DFT results

- Co4ScMgB4 (P4/mmm), neutral vacant Sc site (VSc), 40-atom cell, from the pure elements: PBEsol defect formation energy 4.6 eV
- SnCa3Se4, thin (110)-oriented layer, about 12 Å thick ({100} on the underlying cubic axes), with Mg for the outermost Ca: PBEsol electron affinity (EA) 3.8 eV